When the product complex of the vapor-phase ligand redistribution SnCl2 + In(CH3)3 → Sn(CH3)Cl + In(CH3)2Cl (multiplicity = 1) is calculated with ωB97X-D3(BJ), the r(In–Cl) for the bond made in the reaction is 2.56 Å and the Mayer bond order of the In–Cl bond formed in the reaction is 0.46.

When an intermediate in the gas-phase ligand metathesis In(C2H5)2Cl + Zn(C2H5)2 → In(C2H5)3 + Zn(C2H5)Cl (S = 0, old bonds retained and new bonds formed, not on the reaction path) is calculated with ωB97X-D3(BJ), the indium–chlorine distance for the bond that the reaction cleaves is 2.54 Å, the MBO(In–Cl) for the bond broken during the reaction is 0.41, the zinc–carbon distance for the bond that the reaction cleaves is 2.11 Å, the MBO(Zn–C) for the bond broken during the reaction is 0.76, the r(In–C) for the bond made in the reaction is 2.46 Å and the Mayer bond order of the In–C bond formed in the reaction is 0.24.

We ran ωB97X-D3(BJ) on the product complex of the vapor-phase ligand redistribution RhCl(CO)2 + In(CH3)3 → Rh(CH3)(CO)2 + In(CH3)2Cl (multiplicity = 1) and found that its r(In–Cl) for the bond made in the reaction is 2.57 Å and its Mayer bond order of the In–Cl bond formed in the reaction is 0.36.